Calculated properties

Crystal  Space group  Theory  Result
Sr4MgS5  I4/mmm  GGA-PBEsol  θ_D^el 355.4 K
intermetallic Cr3W6Mo2  #12  GGA-PBEsol  compression modulus 296 GPa
Cd2Hg3S2Se3  #8  r²SCAN  E_f -0.4 eV/atom
intermetallic HfPdGa  #189  r²SCAN  theoretical density 11.50 g cm⁻³; mean nearest-neighbor separation 2.670 Å; lattice parameter a 7.168 Å; unit-cell parameter c 3.453 Å; mean bond length between the Pd site and its 9 nearest neighbours 2.722 Å
Ni5Ge  Cmmm  LDA  net magnetic moment μ 0.0 Bohr magnetons per atom
W2Cr3N5  P-6m2  GGA-PBEsol  volume 9 A^3/atom
intermetallic RuFe3Ga4  #123  GGA-PBEsol  theoretical density 9.390 g cm⁻³; mean nearest-neighbor separation 2.492 Å; lattice parameter a 2.906 Å; unit-cell parameter c 11.46 Å; mean bond length between the Ga site and its 14 nearest neighbours 2.672 Å
intermetallic PtAu8  #139  HSE  volume 17 A^3/atom